formula	space group	system	functional	remark	result
MgGa5	C2/m	(110) surface, 11.0 Å film	hybrid DFT (HSE06)	doubtful	N(E) within ~0.2 eV of EF 0.306 states/eV per atom
ScTeI	P3m1	neutral antisite tellurium on the iodine sublattice, 27-atom supercell	rVV10	doubtful	total magnetic moment per cell 0.187 μB; maximum spin magnetic moment on a single atom 0.037 μB